First-principles data

| Compound | Space group | Case | Method | Remark | ΔH_sol at saturation [eV] | Change in volume on solute incorporation [Å³ per solute atom] |
|---|---|---|---|---|---|---|
| orthorhombic Ge1 Pt1 Zr1 | Pnma | isolated Ir solute atom | DFT-r2SCAN | it replaces Pt | 0.05 | -1.1 |